Simulation summary

r2SCAN's harmonic phonons run on chalcopyrite P2SnZn finished: zero-point renormalization of the band gap at fixed lattice parameters (r2SCAN phonons) = -50 meV, band gap renormalization at room temperature (fixed lattice, r2SCAN phonons) = -110 meV